First-principles data

Ag solute at the Σ19 (116)/[1-10] symmetrical tilt grain boundary of bcc Mo, area per solute atom of 0.61 nm² by DFT-r2SCAN (remark: only its sign was checked against measurements) -> Rice-Wang change in the work of separation per solute atom (negative if embrittling) (solute left where the cleavage finds it) -0.70 eV, change in the work of separation per area (solute left where the cleavage finds it) -0.18 J/m²
Cl impurity at the Σ9 (114)[1-10] symmetric tilt grain boundary in face-centered cubic Rh, area per solute atom of 1.23 nm² by DFT-PBEsol (remark: only its sign in r2SCAN was checked against measurements; the fracture surfaces are metastable) -> Rice-Wang change in the work of separation per solute atom (negative if embrittling) (solute left where the cleavage finds it) -2.88 eV
S substituting Si at the Σ3 (112)[1-10] symmetric tilt GB in Fm3̄m fluorite CoSi2, area per solute atom of 1.04 nm² by DFT-PBEsol (remark: not checked against measurements; the fracture surfaces are metastable) -> Rice-Wang change in the work of separation per solute atom (negative if embrittling) (solute left where the cleavage finds it) -1.27 eV
Cl replacing Ti at the (011) twin boundary in C54-phase TiSi2, A = 1.13 nm² per solute, unit cell set with c > b > a by RPBE (remark: not checked against measurements) -> Rice-Wang change in the work of separation per solute atom (negative if embrittling) (solute at its most stable site on either fracture surface) -4.58 eV
Sn-segregated Cu(111)/Ti(0001) coincidence interface, one impurity atom per 0.66 nm², near-coincidence match of 4:3 surface cells, in-plane rotation 30°, misfit accommodated by straining the titanium -0.6% and -0.6% by DFT-PBEsol (remark: the same calculation in r2SCAN missed its lab check; an idealized interface, with no sites tried inside the Ti; the conductor would break within itself first) -> Rice-Wang change in the work of separation per solute atom (negative if embrittling) (solute on the Cu fracture surface) -1.16 eV
Ta solute at the (20-21)[1-210] symmetrical tilt grain boundary in hcp Ru, area per solute atom of 0.72 nm² by DFT-PBEsol (remark: only its sign in r2SCAN was checked against measurements) -> Rice-Wang change in the work of separation per solute atom (negative if embrittling) (solute left where the cleavage finds it) 0.13 eV
Ti at the coincidence interface of Rh(111) with Ti-terminated TiN(111), one solute atom per 1.00 nm², matched at 16:13 surface cells, rotated by 13.9°, TiN strained by -0.4% and -0.4% by DFT-PBEsol (remark: the same calculation in r2SCAN missed its lab check; an idealized interface, with no sites tried inside the TiN; the conductor would break within itself first) -> Rice-Wang change in the work of separation per solute atom (negative if embrittling) (solute on the Rh fracture surface) -0.40 eV
S substituting for Ni at the Σ7 (321)[-111] symmetric tilt grain boundary in CsCl-type NiAl, area per solute atom of 0.92 nm² by DFT-r2SCAN (remark: not checked against measurements) -> Rice-Wang change in the work of separation per solute atom (negative if embrittling) (solute at its most stable site on either fracture surface) -2.36 eV, change in the work of separation per area (solute at its most stable site on either fracture surface) -0.41 J/m², free-surface segregation energy from a substitutional site in bulk NiAl (negative if bound) (solute at its most stable site on either fracture surface) -4.03 eV
Mn at the Cu/TiN coincidence phase boundary with (111) planes facing each other and N-terminated TiN, areal solute density 1/0.66 nm⁻², commensurate 4:3 surface cells, θ = 30°, ε(TiN) = -2.4%, -2.4% by RPBE (remark: the same calculation in r2SCAN missed its lab check; an idealized interface, with no sites tried inside the TiN) -> Rice-Wang change in the work of separation per solute atom (negative if embrittling) (solute on the Cu fracture surface) 0.84 eV
H-segregated Ir(111)/Ti(0001) coincidence interface, one impurity atom per 1.02 nm², near-coincidence match of 16:13 surface cells, in-plane rotation 13.9°, misfit accommodated by straining the titanium 2.7% and 2.7% by DFT-PBEsol (remark: the same calculation in r2SCAN missed its lab check; an idealized interface, with no sites tried inside the Ti; the interface's composition is only metastable; a lower structure may exist; the conductor would break within itself first) -> Rice-Wang change in the work of separation per solute atom (negative if embrittling) (solute on the Ir fracture surface) 0.29 eV
Cl occupying Ru sites at the coincidence-lattice interface of RuAl(110) against N-terminated TiN(111), areal solute density 1/1.64 nm⁻², commensurate 13:21 surface cells, θ = 11.3°, ε(TiN) = 1.7%, -1.2% by DFT-r2SCAN (remark: this method missed its lab check; an idealized interface, with no sites tried inside the TiN; the host has moments that may be an artifact) -> Rice-Wang change in the work of separation per solute atom (negative if embrittling) (solute on the TiN fracture surface) -1.97 eV, change in the work of separation per area (solute on the TiN fracture surface) -0.19 J/m²
fcc Ir symmetric tilt Σ5 (310)/[001] GB with S solute, area per solute atom of 0.94 nm² by RPBE (remark: only its sign in r2SCAN was checked against measurements) -> Rice-Wang change in the work of separation per solute atom (negative if embrittling) (solute at its most stable site on either fracture surface) -3.41 eV
Mn impurity at the Σ9 (221)[1-10] symmetric tilt grain boundary in face-centered cubic Cu, area per solute atom of 0.77 nm² by RPBE (remark: only its sign in r2SCAN was checked against measurements) -> Rice-Wang change in the work of separation per solute atom (negative if embrittling) (solute left where the cleavage finds it) 0.12 eV
S segregant at the coincidence interface between Rh(111) and β-Si3N4(0001), areal solute density 1/1.56 nm⁻², commensurate 25:3 surface cells, θ = 30°, ε(Si3N4) = 2%, 2% by RPBE (remark: the same calculation in r2SCAN missed its lab check; an idealized interface, with no sites tried inside the Si3N4) -> Rice-Wang change in the work of separation per solute atom (negative if embrittling) (solute on the Rh fracture surface) -1.45 eV
W substituting for Rh at the Σ5 (310)[001] symmetric tilt grain boundary in CsCl-type RhAl, one solute atom per 0.84 nm² by RPBE (remark: not checked against measurements) -> Rice-Wang change in the work of separation per solute atom (negative if embrittling) (solute at its most stable site on either fracture surface) 0.80 eV
interstitial C at the Σ5 (310)[001] STGB in CaF2-type NiSi2, area per solute atom of 0.92 nm² by DFT-PBEsol (remark: not checked against measurements; the fracture surfaces are metastable; the cut leaves faces that lie above the crystal's plain ones) -> Rice-Wang change in the work of separation per solute atom (negative if embrittling) (solute left where the cleavage finds it) 0.26 eV